Calculated properties

PET-MAD-S 1.6 (machine-learned potential) predicts that Cu3O2Se (P-6m2) (at 7.5 GPa) has a volume of 12.8 Å³/atom.
r2SCAN+rVV10 predicts that monoclinic PbTeO3 (P21/m, No. 11) (+2% uniaxial deformation along [010]) has an energy relative to the unstrained cell of 1.294 meV/atom and a uniaxial stress, positive in tension of 1.222 GPa.